Calculated properties

PBEsol ΔSCF on r2SCAN+rVV10 geometries gives a surface Zn atom (bonded to 3 O, and to S of the adsorbate; 0.2 Å above the adsorbate-free surface's top heavy atom) beside reacted EtSH (split into C2H5S (on Zn) and H (on O)) on clean (10$\bar{1}$0) surface of wurtzite ZnO (θ = 0.75 nm⁻²) (remark: its lab check passed, but had no case like this; other products may be lower) a ΔE$_{B}$(Zn 2p3/2) relative to the substrate line of -0.04 eV.